Simulation summary

| Compound | System | Theory | Remark | Energy relative to AbC AccA stacking [meV per unit cell] |
|---|---|---|---|---|
| bilayer of GaSe-type Ga2SSe (S-Ga-Ga-Se from the bottom) on PtSe2 in AbC CbbC stacking | sites lettered from the bottom, anions in capitals, strained to a common lattice | HSE06-D3(BJ) on r2SCAN+rVV10 geometries | not checked against measurements; sensitive to the layer spacing, which this method didn't relax | 128.37 |